| Compound | System | Theory | Remark | Stable defect charge q over the entire band gap of bixbyite-type In2O3 [e] |
|---|---|---|---|---|
| Sn substituting for In, with extra H, close to the interface of amorphous Al2O3 with bixbyite-type In2O3(001) | located in bixbyite-type In2O3 at a distance of 6.6 Å from interface 1 | DFT-HSE06 | one site in one model; shallow levels aren't counted | 2 |